Compound & Symmetry & Case & Theory & Remark & Result \\
\hline
trigonal Sn2Si4C3Ge3 & P3m1, No. 156 & - & DFT-LDA & - & density of electronic states g(E) within roughly 0.4 eV on either side of the Fermi level 0.200 states/eV per atom \\
monoclinic Sn3Ge5 & Pm, No. 6 & at 2 GPa & vdW-DF-cx & - & density of electronic states g(E) within roughly 0.4 eV on either side of the Fermi level 0.073 states/eV per atom \\
orthorhombic TaNb3O8 & Cmmm, No. 65 & +5.4% shear strain between [010] and [100] & r2SCAN meta-GGA & - & density of electronic states g(E) within roughly 0.4 eV on either side of the Fermi level 0.348 states/eV per atom; E_strained − E_unstrained 5.007 meV/atom; shearing stress 2.587 GPa \\
monoclinic MnSb2Se4 & C2/m, No. 12 & no spin & optB88-vdW & - & density of electronic states g(E) within roughly 0.4 eV on either side of the Fermi level 1.043 states/eV per atom \\
monoclinic GeSi5C5Sn & Cm, No. 8 & +3.6% shear strain between [100] and [010] & DFT (PBEsol) & - & density of electronic states g(E) within roughly 0.4 eV on either side of the Fermi level 0.094 states/eV per atom; E_strained − E_unstrained 4.450 meV/atom; shearing stress 3.232 GPa \\
Zr3WGe3Si5 & P2 & +6.75% shear strain between [010] and [100] & revTPSS & - & density of electronic states g(E) within roughly 0.4 eV on either side of the Fermi level 0.287 states/eV per atom \\
Pt8GeSi7 & Pm & -2.25% biaxial strain in the (010) plane & DFT (PBEsol) & - & density of electronic states g(E) within roughly 0.4 eV on either side of the Fermi level 0.236 states/eV per atom; E_strained − E_unstrained 10.51 meV/atom; average in-plane stress (tensile positive) -5.007 GPa \\
Zr3TiN2 & Pm & - & DFT (PBE) & - & density of electronic states g(E) within roughly 0.4 eV on either side of the Fermi level 0.532 states/eV per atom; energy relative to the Amm2 ordering 0.003 meV/atom \\
Fe3Co3Pd2Ni4 & Cm & +3.6% uniaxial strain along [100] & PW91 & - & density of electronic states g(E) within roughly 0.4 eV on either side of the Fermi level 1.070 states/eV per atom; spin polarization near E_F -67.17 %; largest local spin magnetic moment μ_spin 2.727 Bohr magnetons \\
YCr6Ge6 & P6/mmm & +0.5% uniaxial strain along [0001] & DFT (PBE) & - & density of electronic states g(E) within roughly 0.4 eV on either side of the Fermi level 0.785 states/eV per atom \\
cubic GeS2 (germanium disulfide) & Pa-3, No. 205 & - & r2SCAN meta-GGA & - & density of electronic states g(E) within roughly 0.4 eV on either side of the Fermi level 0.339 states/eV per atom \\
hexagonal NbRuN2 & P-6, No. 174 & - & DFT (PBEsol) & - & density of electronic states g(E) within roughly 0.4 eV on either side of the Fermi level 0.632 states/eV per atom \\
orthorhombic Rb2Sr8Si3S5 & Fmm2, No. 42 & - & DFT (PBEsol) & doubtful & density of electronic states g(E) within roughly 0.4 eV on either side of the Fermi level 0.465 states/eV per atom \\
monoclinic Ti6TaVC4 & Cm, No. 8 & at 3 GPa & r2SCAN meta-GGA & - & density of electronic states g(E) within roughly 0.4 eV on either side of the Fermi level 0.588 states/eV per atom \\
Nb3VO8 & P2/m & -4.5% biaxial strain in the (001) plane & DFT (PBEsol) & - & density of electronic states g(E) within roughly 0.4 eV on either side of the Fermi level 0.428 states/eV per atom; spin polarization near E_F 31.72 %; largest local spin magnetic moment μ_spin 1.515 Bohr magnetons \\
hexagonal VTaC2 & P-6, No. 174 & at 15 GPa & WC & doubtful: the average over energy may be far from the value at the Fermi level itself, and can even change the other way & density of electronic states g(E) within roughly 0.4 eV on either side of the Fermi level 0.441 states/eV per atom \\